crystal	symmetry	case	method	remark	result
Ti transport along the (10-12)/[1-210] symmetric tilt grain boundary in hexagonal close-packed Ru	-	-	RPBE	the same calculation in r2SCAN missed its lab check	excess energy of Ti on a substitutional site over the most favorable Ti configuration there 0.00 eV; energy difference between the substitutional Ti–vacancy pair on Ru sites and the most stable state of Ti there 1.36 eV; ΔE_int for Ti (interstitial or interstitialcy, relative to the most stable Ti state there) 3.52 eV
gaseous BiPh	-	name: phenylbismuth	binary-encounter-Bethe (BEB) theory on G0W0 levels//ωB97X-D3(BJ)	not checked against measurements	electron-impact total ionization cross section (TICS) at 8 eV 0.0796 Å²; electron-impact total ionization cross section (TICS) at 10 eV 1.13 Å²; electron-impact total ionization cross section (TICS) at 12 eV 2.81 Å²; electron-impact total ionization cross section (TICS) at 15 eV 5.44 Å²; electron-impact total ionization cross section (TICS) at 20 eV 9.66 Å²; electron-impact total ionization cross section (TICS) at 30 eV 15.3 Å²
Si0.5Ge0.5(100)-(2×1) slab whose dimer atoms each carry one H	-	reaction Si-H* + SiH2(NEt2)2 → Si-SiH2(NEt2)* + HNEt2 (ligand exchange on a hydrogen-ended surface), surface cell area 1.22 nm²	RPBE//r2SCAN+rVV10	not checked against measurements; a higher saddle may lie on the way; a lower path may exist; one random arrangement of the alloy; the saddle covers only part of the step	surface reaction barrier from the adsorbed reactant, E_act 0.97 eV; transition-state energy relative to the separated reactants 1.47 eV; energetic span δE, max(E_j − E_i) with state j after state i, desorption included 1.47 eV
thermal ALD of IrSi on Si-terminated IrSi(011) (axes b < a < c) from Ir(EtCp)(cod), then SiCl4, then H2	-	doses: 10 Pa for 2 s then 100 Pa for 10 s then 100 Pa for 10 s, with 5 s purges, cod: 1,5-cyclooctadiene	a mean-field microkinetic model on optB88-vdW//rev-vdW-DF2 (worse than guessing on published processes)	this model missed its lab check; growth from the precursor alone may be false; the model has no sink for the precursor's carbon, so any that stays limits growth; no growth of IrSi, with solid C favoured; that may be false, as this functional puts deposition too far uphill	net Si GPC at 300 °C 0.0076 atoms/nm²; net Si GPC at 400 °C 0.018 atoms/nm²
SiO2 on Si0.75Ge0.25(110) strained to Si	-	Si dangling bond (backed by three Si, a centre of the Pb family) near the interface, 0.9 Å into the Si0.75Ge0.25 from interface 1, total charge 0, reaction: Si-H → bare Si + H in a nearby bond	RPBE + transition-state theory with a kT/h prefactor	one path at one site in one model; the same calculation in HSE06 missed its lab check	log10(k_forward [s⁻¹]), ZPE included, at 125 °C -16.9; log10(k_forward [s⁻¹]), ZPE included, at 400 °C -4.5; log10 k_−1 (k_−1 in s⁻¹, reverse step, ZPE-corrected) at 125 °C 4.9; log10 k_−1 (k_−1 in s⁻¹, reverse step, ZPE-corrected) at 400 °C 8.4
parallel AbC BcA-stacked bilayer ZnBr2 (CdI2-type)	-	registry given bottom first, anions in caps	HSE06 on r2SCAN+rVV10 geometries	not checked against measurements	VBM energy at 0.24 of the Γ→M path referenced to the vacuum level above -7.776 eV; contribution of layer 1 from the bottom to the valence band maximum 50 %; contribution of layer 2 from the bottom to the valence band maximum 50 %; E_C(M) − E_vac,top -3.165 eV; CBM weight on layer 1 from the bottom 50 %; CBM weight on layer 2 from the bottom 50 %
bixbyite Y2O3	-	Fe dopant on an Y site (Fe(Y)), charge -1, spin 2, on the Y site with 6 O at a mean 2.28 Å, about Ci symmetry	PBEsol on HSE06 geometries	-	net spin magnetization summed over all Fe sites 3.64 electrons; net spin magnetization summed over all O sites 0.34 electrons; net spin magnetization summed over all Y sites 0.02 electrons
hydroxylated monoclinic HfO2 (001) facet with 7.6 μ-OH groups per nm²	-	Cl atom (in AlCl2; bonded to Al, and to Hf of the surface; accepting an H bond from O) of reacted AlCl3 (split into AlCl2 (on Hf and O) and Cl (on Hf)), θ = 0.95 nm⁻²	HSE06 ΔSCF on r2SCAN+rVV10 geometries	not checked against measurements; other products may be lower	chemical shift ΔE_b of the chlorine 2p3/2 binding energy relative to chlorine bonded to aluminum in AlCl3 vapour -2.52 eV
Si	-	In–Ni complex (In(Si)–Ni(i)), total magnetization (μB): 1 for q = 0, 0 for q = -1, metastable minimum for q = -1	HSE06 + one-dimensional multiphonon theory	other routes probably dominate; depends on where the coupling is taken; such values missed their lab check badly, and real capture can be far faster	direct multiphonon-emission cross section for conduction-band electron capture at 300 K, q = 0 8.5e-19 cm²; direct multiphonon-emission cross section for conduction-band electron capture at 150 K, q = 0 6.3e-20 cm²; direct multiphonon-emission cross section for conduction-band electron capture at 450 K, q = 0 3.7e-18 cm²; electron capture coefficient C_n at 300 K by direct multiphonon capture, initial charge state 0 1.8e-11 cm³/s; E_σ for electron capture near 300 K, initial charge state q = 0 0.10 eV
intermediate in the aqueous cleavage of the Si-H bond of SiH2(SiH3)-H (a cluster model of silicon) by HF2⁻ with NH4⁺	-	3 further explicit waters, etchant at 1 mol/L, its parts already together, associative path; at this point: adduct	ωB97M-V/SMD//B3LYP-D4	-	Wiberg bond index of the Si–H bond to the leaving group 0.91; intrinsic atomic orbital (IAO) charge on the Si center 0.62 e; net atomic charge of the leaving H from IAO population analysis -0.19 e; Wiberg bond index of the newly formed Si–F bond 0.26
rutile GeO2	P42/mnm	vacancy of Ge, net spin 2 μB at charge -2 and 1 μB at charge -3	r²SCAN	such energies were too low in their lab check	vertical photoluminescence energy for electron capture at charge -2 0.95 eV; Franck-Condon photoionization energy for electron release from charge -3 2.18 eV; vertical emission energy for radiative hole capture at charge state -3 0.33 eV; vertical excitation energy from the VBM to the defect level, initial charge state -2 1.56 eV
transfer of one hydrogen atom from AlH(CH3)2* to the surface, leaving Al(CH3)2*, on CoAl(110) (Al/Co-terminated, 6.6 preadsorbed CO/nm²)	-	0.91 nm² surface supercell	r2SCAN+rVV10//rev-vdW-DF2	the same calculation in rev-vdW-DF2 missed its lab check on clean surfaces' barriers; only an estimate, as no saddle converged; the slab's lower magnetic state isn't used	activation energy (E_a) relative to the adsorbed reactant state 0.21 eV; E_a,rev (from separately adsorbed products) 0.50 eV; transition-state level on the energy profile, with the gas-phase reactant as zero -2.18 eV; change in transition-state energy from the clean surface, with both energies relative to the gas 0.64 eV
initially bare 4H-SiC(11-20) after adsorption of 3.7 HCl per nm²	-	surface unit cell of 1.07 nm²	r2SCAN+rVV10	this method missed its lab check on level shifts	vacuum level shift relative to the unmodified surface, referenced to the electrostatic potential deep in the slab 0.26 eV
amorphous Si2N2O terminated with 1.7 NH2, 3.4 OH and 3.4 NH groups per nm²	-	etch step (*NH)(*O)SiF2 + HF(g) + H2O(g) → (*NH)SiF3 + *OH + H2O(g) (HF breaking the Si-O back bond, with H2O as the proton's relay; once the site has reacted with 1 HF), at the Si initially bonded to F at 1.58 and 1.60 Å, O at 1.62 Å and N at 1.68 Å, breaking its 1.62 Å bond, 1.18 nm² cell	HSE06-D3(BJ)//r2SCAN+rVV10	not checked against measurements; one patch of a glass that a learned potential made; one site of one small amorphous model; the surface is metastable, as it has a lower form	ΔE_ads of the co-adsorbed reactant pair (negative if favorable) -1.57 eV; reaction energy E_rxn (separated reactants to separated products, best of the sites sampled) -0.67 eV
amorphous Al2O3 surface carrying 7.2 × 10¹⁴ OH/cm²	-	band of the Hf-Cl stretch of Cl bonded to Hf (one mode per cell) at the reacting site after the step O-H* + HfCl4 → O-HfCl3* + HCl, 1.1 nm² supercell	rev-vdW-DF2	one small patch, and a learned potential made the glass; other bonds also changed, which the equation doesn't show; the product may have lower forms	average bond length for the stretching mode 2.364 Å
Ti2CN	I4_1/amd	Na diffusion by exchange with a vacancy, ordered alloy, substitutional on the Ti site, paired with a Ti vacancy	PBEsol on r2SCAN geometries	the same calculation in r2SCAN missed its lab check; diffusion in real samples may be far faster	equilibrium-vacancy diffusion activation energy with μ_Ti set to bulk Ti 10.41 eV
antipolar orthorhombic (Pbca) ZrO2 with La on 6.25% of the cation sites and F on 3.12% of the anion sites	-	stress-free, one quasi-random Zr30La2O62F2 cell	HSE06 on r2SCAN+rVV10 geometries	not checked against measurements	E_HOMO − E_HOMO(polar Pca2_1 phase), anion-aligned -0.02 eV; conduction band minimum relative to that of the polar Pca21 phase (aligned at the anions) -0.20 eV
a-SiO2 (normal density, bond-switching model)	-	reaction Si-O + HBr → Si-Br + H-O of one molecule with one Si-O bond, in the pre-reactive complex for attack at Si in 4-fold O coordination, at a typical 1.61 Å bond to a leaving O that links 2 Si at an angle of 146°	r2SCAN+rVV10	the glass is a bond-switching model	q_Bader(attacked Si) 3.27 e; net Bader charge on the departing O -1.63 e; AIM charge on the bromine atom from the reactant molecule -0.07 e; transferred-H Bader charge 0.12 e
bare tetragonal SrTiO3(001), SrO-ended	-	ordered monolayer of the carboxylic acid C11H5F17O2 (R-COOH → RCOO* + H*, R = 1H,1H,2H,2H-perfluorodecyl, H* on a surface anion), molecules packed at 3.3 per nm², 1 to a cell	r2SCAN+rVV10 on rev-vdW-DF2 geometries	not checked against measurements	average reaction energy per adsorbate (uncoated surface and gas as reference, negative = favourable) -3.23 eV
gas-phase dissociative ionization e⁻ + Hf(OMe)4(py) → Hf(OMe)4 + pyridine⁺ + 2 e⁻	-	py: pyridine	B2GP-PLYP-D3(BJ)//ωB97X-D3(BJ)	not checked against measurements	thermodynamic energy threshold E_thr at 0 K 9.85 eV
adsorbed Zn(C2H5)2 on Me-amd-precovered (2.5 nm⁻²) Rh(111)	-	1.57 nm² cell, Me-amd: N,N'-dimethylacetamidinate	optB88-vdW//rev-vdW-DF2	the same calculation in rev-vdW-DF2 missed its lab check on clean surfaces; it may split as it lands	adsorption energy, with more negative values meaning stronger binding -1.01 eV
MoO2F2 adsorbed on C2H5-precovered Mo(110) with 3.6 C2H5 per nm²	-	1.12 nm² surface supercell	RPBE//rev-vdW-DF2	the same calculation in rev-vdW-DF2 missed its lab check on clean surfaces	adsorption energy, with more negative values meaning stronger binding -2.04 eV
entrance-channel complex of the protolysis InF3(g) + CH3C(O)OH(g) → In(CH3C(O)O)F2(g) + HF(g)	-	singlet state	ωB97M-V//ωB97X-D3(BJ)	not checked against measurements	298 K enthalpy referenced to the isolated reactants -152.6 kJ mol⁻¹
an In vacancy near the interface of pseudomorphic In0.5Ga0.5As on InP(001)	-	2.2 Å into the In0.5Ga0.5As from interface 1, at a site bonded to 4 As	HISS	one site in one model; one charge is only metastable; the defect moves or rebonds away from this site; the same calculation in HSE06 missed its lab check	thermodynamic charge transition level ε(+2/+1) referenced to the In0.5Ga0.5As valence band maximum -0.22 eV
surface reaction ZrBr4* + SiI3* → ZrBr3* + SiBrI3* on the Si-terminated ZrSi2(021) surface (axes c < a < b)	-	-	harmonic transition-state theory on rev-vdW-DF2	this method missed its lab check on barriers; only an estimate, as no saddle converged	log10(k_f/s⁻¹) at 200 °C, per site at unit coverages 5.4; log10(k_f/s⁻¹) at 300 °C, per site at unit coverages 6.9; log10(k_f/s⁻¹) at 400 °C, per site at unit coverages 8.0
CH2CH* → CH2C* + H*, Al/Cu-terminated η2-CuAl(001), axes b < c < a	-	-	harmonic transition-state theory on RPBE//rev-vdW-DF2	-	log10(k_1/s⁻¹), forward step, T = 200 °C -2.2; log10(k_1/s⁻¹), forward step, T = 300 °C 0.5; log10(k_1/s⁻¹), forward step, T = 400 °C 2.5; log10 of the backward rate constant in site⁻¹ s⁻¹ at 300 °C and unit coverages 3.0
SnF4(001) slab	-	reaction Sn(NMe2)3* + F* + HNMe2(g) → Sn(NMe2)4* + HF(g) at a top Sn atom (originally bonded to 6 F), surface unit cell of 1.65 nm²	rev-vdW-DF2//r2SCAN+rVV10	not checked against measurements; a state may be metastable	reaction energy of the ligand uptake step 0.75 eV
MgCl2(10-14)	-	ligand transfer Cl* + CH3COOH → CH3COO* + HCl, which hands CH3COO to a top Mg atom (originally bonded to 5 Cl), 1.56 nm² cell	transition-state theory on rev-vdW-DF2//r2SCAN+rVV10	r2SCAN+rVV10 missed its lab check on barriers; the products lie above the transition state	log10 of the reaction rate per free site (s⁻¹) from the gas at 1 Torr and 150 °C 4.3; log10 of the reaction rate per free site (s⁻¹) from the gas at 1 Torr and 250 °C 3.7; log10 of the reaction rate per free site (s⁻¹) from the gas at 1 Torr and 350 °C 3.3; log10 of the unimolecular rate constant in s⁻¹ at 150 °C, adsorbed state to transition state 4.7; log10 of the unimolecular rate constant in s⁻¹ at 250 °C, adsorbed state to transition state 6.3; log10 of the unimolecular rate constant in s⁻¹ at 350 °C, adsorbed state to transition state 7.3
aqueous In–As oxidation reaction between H2O2 and the In(OH)2(H2O)–AsH2 molecular cluster model of InAs	-	extra explicit H2O: 2, etchant: 1 mol/L, path: alternative to lowest found, mechanism: multistep oxidation	ωB97M-V/SMD//B3LYP-D4	this method missed its lab check; probably too high, as this functional overestimates saddles with a long O-O bond; the metal has fewer neighbors than in many solids, so may react far more easily than its film; the metal may hold too few waters; ωB97M-V's barriers on metals are below measured ones	overall free-energy barrier ΔG‡ (25 °C, largest climb from the reactants or any earlier minimum) 125.7 kJ mol⁻¹
Si–O bond cleavage in Si(OSiH3)(OH)2-OSiH3 (a cluster model of SiO2) by H3PO4 in aqueous solution	-	microsolvated by 4 extra waters, 1 mol/L etchant, associative route	ωB97M-V/SMD//B3LYP-D4	this method missed its lab check	E_el(product complex) − E_el(separated reactants) -43.6 kJ mol⁻¹
WCl5 adsorbed on a free monolayer of WSe2	-	coverage 0.66 per nm², intact	rev-vdW-DF2//r2SCAN+rVV10	not checked against measurements; the gap nearly closes, so it's sensitive to the cell and method	E_ad (negative values indicate attraction to the surface) -0.45 eV
InGaAs2	-	recoiling As atom, CuAu-ordered zinc blende structure, bonded to 2 Ga and 2 In, 144-atom cell at 0 K, kicked about 3° off [1-11], 5° from pointing at a bonded neighbour, on a line that passes 0.2 Å from the Ga atom 2.5 Å ahead	r2SCAN molecular dynamics	not checked against measurements; from the kinematics of one head-on collision with a free atom	minimum incident H ion energy to transfer the threshold displacement energy (any surviving defect) 182 eV; minimum incident He ion energy to transfer the threshold displacement energy (any surviving defect) 49.4 eV; minimum incident B ion energy to transfer the threshold displacement energy (any surviving defect) 21.6 eV; minimum incident F ion energy to transfer the threshold displacement energy (any surviving defect) 14.7 eV; minimum incident Ar ion energy to transfer the threshold displacement energy (any surviving defect) 10.5 eV; minimum incident As ion energy to transfer the threshold displacement energy (any surviving defect) 9.52 eV